| formula | symmetry | case | functional | result | measured |
|---|---|---|---|---|---|
| C40 Sn2Hf | - | (0001) face, 12.6 Å thick film | DFT-PBE | theoretical band gap 0.00 eV | - |
| Mo2WNb2 | C2/m | (100) face, 13.0 Å thick film | DFT-PBEsol | density of states within about 0.2 eV of the Fermi level 0.662 states/eV per atom | - |
| Li2AgSb | Cmcm | (100) surface, 12.1 Å film | HSE06@PBE | electron affinity 2.91 eV | - |
| face-centered cubic palladium | - | - | DFT-PBE | bulk modulus 169 GPa | bulk modulus 176 GPa (cast) |